Simulation summary

crystal	case	method	remark	shift of the vacuum level by the adsorbate (relative to the adsorbate-free surface) [eV]
amorphous HfO2 with 6.7 F atoms/nm²	intact adsorbed PH3, at a coverage of 0.84/nm²	r²SCAN on r²SCAN+rVV10 geometries	one small patch, and a learned potential made the glass; the surface is metastable, as it has a lower form; a bond of the surface opens	-0.57
hydroxylated α-Al2O3 (0001) facet with bridge-bonded OH at a surface concentration of 15.3/nm²	adsorbed product of the step O-H* + NiCp2 → O-Ni(C5H5)* + CpH, at a coverage of 0.73/nm²	r²SCAN on r²SCAN+rVV10 geometries	the product may have lower forms	0.55
(101) surface of α-cristobalite SiO2 bearing 2.4 trimethylsiloxy and 2.4 OH groups per square nanometer	reacted SOCl2 (turned into CH3Cl2OS (with CH3 from the slab, on Si)), at a coverage of 0.61/nm²	r²SCAN on r²SCAN+rVV10 geometries	one of several forms of this termination; other products may be lower	0.66